amorphous In-Zn oxide (In:Zn = 1:1), Zn atom (neighbours O at 1.96, 2.01 and 2.02 Å; H at 1.61 Å; nearest metal Zn at 2.78 Å; 1.61 Å from the defect) at an O vacancy holding one H (charge 0; as H on metal; the missing O was bonded to 1 In and 2 Zn; nearest metals Zn at 1.8 Å, Zn at 1.9 Å, In at 2.7 Å, Zn at 3.2 Å and Zn at 3.7 Å) by HSE06 on r²SCAN geometries (remark: not checked against measurements; a learned potential made the glass; the isotropic part lacks core polarization; this form is never the stable one in HSE06) => ⁶⁷Zn isotropic hf coupling 12.0 MHz, smallest-magnitude principal value of the ⁶⁷Zn hyperfine tensor 11.1 MHz, intermediate-magnitude principal component of the zinc-67 hyperfine interaction 11.6 MHz, ⁶⁷Zn HFC tensor principal value of greatest magnitude 13.3 MHz
a-GaZnO (Ga:Zn = 1:1), Zn atom (neighbours O at 1.92, 2.09 and 2.27 Å; nearest metal Zn at 2.65 Å; 3.43 Å from the defect) with the most spin in its sphere at an O vacancy holding one H (charge 0; as H on metal; the missing O was bonded to 2 Ga and 1 Zn; nearest metals Ga at 1.9 Å, Ga at 2.0 Å, Zn at 3.4 Å, Ga at 3.7 Å and Ga at 3.7 Å) by HSE06 on r²SCAN geometries (remark: not checked against measurements; a learned potential made the glass; the isotropic part lacks core polarization; this form is never the stable one in HSE06) => ⁶⁷Zn isotropic hf coupling 741 MHz, smallest-magnitude principal value of the ⁶⁷Zn hyperfine tensor 729 MHz, intermediate-magnitude principal component of the zinc-67 hyperfine interaction 730 MHz, ⁶⁷Zn HFC tensor principal value of greatest magnitude 764 MHz